1. Im-3m Na(111) on P-3m1 ZrSe2(0001): r²SCAN+rVV10 with HSE06 band edges (remark: this method failed a lab check: a barrier's change between two metals on one substrate) electron barrier height 0.129 eV, hole barrier height 0.717 eV
2. Fm-3m Pd(100) on I41/amd TiO2(112): r²SCAN+rVV10 with HSE06 band edges (remark: this method failed a lab check: a barrier's change between two metals on one substrate) electron barrier height 0.465 eV, hole barrier height 3.13 eV [observed: Pd on TiO2: Schottky barrier for electrons 0.67 eV (initial value in air, before hydrogen exposure)]
3. NbP(103)/ThSe2(001) interface: r²SCAN+rVV10 with HSE06 band edges (remark: this method failed a lab check: a barrier's change between two metals on one substrate) electron barrier height 0.716 eV, hole barrier height 0.335 eV
4. I4/mmm Pt2Si(100) on P-4m2 InGaAs2(100) [zincblende (110)]: r²SCAN+rVV10 with HSE06 band edges (remark: this method failed a lab check: a barrier's change between two metals on one substrate) electron barrier height -0.00207 eV, hole barrier height 0.561 eV
5. MoP2(111)/CaB2O4(001) interface: r²SCAN+rVV10 with HSE06 band edges (remark: this method failed a lab check: a barrier's change between two metals on one substrate) electron barrier height 3.31 eV, hole barrier height 3.91 eV
6. fcc Co(111)/Rb2SnCl6(111) interface: r²SCAN+rVV10 with HSE06 band edges (remark: this method failed a lab check: a barrier's change between two metals on one substrate) electron barrier height 0.318 eV, hole barrier height 3.46 eV
7. MgAu(110)/Y2SiO5(20-1) interface: r²SCAN+rVV10 with HSE06 band edges (remark: this method failed a lab check: a barrier's change between two metals on one substrate) electron barrier height 2.26 eV, hole barrier height 4.30 eV
8. Al(100)/InGaSb2(001) [zincblende (100)] interface: r²SCAN+rVV10 with HSE06 band edges (remark: this method failed a lab check: a barrier's change between two metals on one substrate) electron barrier height 0.0335 eV, hole barrier height 0.0790 eV
9. Fd-3m ScNi2(100) on P-3m1 La2O3(0001): r²SCAN+rVV10 with HSE06 band edges (remark: this method failed a lab check: a barrier's change between two metals on one substrate) electron barrier height 1.32 eV, hole barrier height 3.95 eV
10. Al(111)/CaCd2As2(0001) interface: r²SCAN+rVV10 with HSE06 band edges (remark: this method failed a lab check: a barrier's change between two metals on one substrate) electron barrier height 0.843 eV, hole barrier height 0.0626 eV
11. AuSn(0001)/tetragonal ZrO2(100) interface, fit 4: r²SCAN+rVV10 with HSE06 band edges (remark: this method failed a lab check: a barrier's change between two metals on one substrate) electron barrier height 1.96 eV, hole barrier height 3.73 eV
12. Fm-3m AcH2(110) on C2/m BaBiO3(10-1): r²SCAN+rVV10 with HSE06 band edges (remark: this method failed a lab check: a barrier's change between two metals on one substrate) electron barrier height -0.362 eV, hole barrier height 0.950 eV
13. ScPt(111)/Cs2O(0001) interface: r²SCAN+rVV10 with HSE06 band edges (remark: this method failed a lab check: a barrier's change between two metals on one substrate) electron barrier height 1.66 eV, hole barrier height 0.607 eV
14. Ti/CdTe(001) contact: r²SCAN with HSE06 band edges (remark: this method failed a lab check: a barrier's change between two contacts on one III–V crystal; this method failed a lab check: a barrier's change between two nitrides or other such compounds on Si or Ge) electron barrier height 0.256 eV, hole barrier height 0.987 eV [observed: Ti on CdTe: Schottky barrier for holes 1.15 eV]
15. Nb3Au(111)/hexagonal ZnS(0001)A [4H polytype] interface: r²SCAN+rVV10 with HSE06 band edges (remark: this method failed a lab check: a barrier's change between two metals on one substrate) electron barrier height 1.04 eV, hole barrier height 2.41 eV
16. NiSi2(110)/LiNbO3(11-20) interface: r²SCAN+rVV10 with HSE06 band edges (remark: this method failed a lab check: a barrier's change between two metals on one substrate) electron barrier height 0.577 eV, hole barrier height 4.46 eV
17. TiN(100)/Li3NbO4(100) interface: r²SCAN+rVV10 with HSE06 band edges (remark: this method failed a lab check: a barrier's change between two metals on one substrate) electron barrier height 0.744 eV, hole barrier height 4.74 eV
18. Pd(001) on WO3(−101) (monoclinic tungsten trioxide structure): r²SCAN+rVV10 with HSE06 band edges electron barrier height 0.114 eV
19. I4/mcm Ta5Si3(101) on I-42d CuInTe2(110), fit 2: r²SCAN+rVV10 with HSE06 band edges (remark: this method failed a lab check: a barrier's change between two metals on one substrate) electron barrier height 0.388 eV, hole barrier height 0.443 eV
20. NbPd3(001)/InN(10-10) interface: r²SCAN+rVV10 with HSE06 band edges (remark: this method failed a lab check: a barrier's change between two metals on one substrate) electron barrier height -0.841 eV, hole barrier height 1.53 eV
21. TiAl(101)/ScNbO4(010) interface: r²SCAN+rVV10 with HSE06 band edges (remark: this method failed a lab check: a barrier's change between two metals on one substrate) electron barrier height 0.937 eV, hole barrier height 4.20 eV
22. Fm-3m Au(111) on Pnnm InS(010): r²SCAN+rVV10 with HSE06 band edges (remark: this method failed a lab check: a barrier's change between two metals on one substrate) electron barrier height 0.954 eV, hole barrier height 0.933 eV
23. bcc W(110)/ZnAl2O4(110) interface: r²SCAN+rVV10 with HSE06 band edges (remark: this method failed a lab check: a barrier's change between two metals on one substrate) electron barrier height 2.24 eV, hole barrier height 3.80 eV
24. Au(001)–BaO(110) (rock salt structure) interface: r²SCAN+rVV10 with HSE06 band edges electron barrier height 1.61 eV
25. Tl(0001)–TiO2(110) (brookite structure) interface: r²SCAN+rVV10 with HSE06 band edges electron barrier height 0.374 eV
26. Fm-3m Pd(100) on P63cm GdInO3(10-10): r²SCAN+rVV10 with HSE06 band edges (remark: this method failed a lab check: a barrier's change between two metals on one substrate; 4f levels left out) electron barrier height 1.08 eV, hole barrier height 2.46 eV
27. ML HfS2 supported on V(110): r²SCAN+rVV10 with HSE06 band edges (remark: the sheet didn't stay whole; this method failed a lab check: a barrier's change between two contacts, against spectra) electron barrier height 0.479 eV, hole barrier height 1.57 eV
28. HfRu(100)/AgCu2PS4(110) interface: r²SCAN+rVV10 with HSE06 band edges (remark: this method failed a lab check: a barrier's change between two metals on one substrate) electron barrier height 1.50 eV, hole barrier height 0.999 eV
29. HoAs(100)/BaO(100) interface: r²SCAN+rVV10 with HSE06 band edges (remark: this method failed a lab check: a barrier's change between two metals on one substrate; 4f levels left out) electron barrier height 0.0794 eV, hole barrier height 3.15 eV
30. NiSi/InGaP2(001) contact: r²SCAN with HSE06 band edges (remark: this method failed a lab check: a barrier's change between two contacts on one III–V crystal; this method failed a lab check: a barrier's change between two nitrides or other such compounds on Si or Ge) electron barrier height 0.727 eV, hole barrier height 1.01 eV
31. ZrRu(110)/LuNiSb(110) interface: r²SCAN+rVV10 with HSE06 band edges (remark: this method failed a lab check: a barrier's change between two metals on one substrate) electron barrier height 0.247 eV, hole barrier height 0.0970 eV
32. Fm-3m YB12(111) on C2/c ZnSiO3(100): r²SCAN+rVV10 with HSE06 band edges (remark: this method failed a lab check: a barrier's change between two metals on one substrate) electron barrier height 2.20 eV, hole barrier height 3.35 eV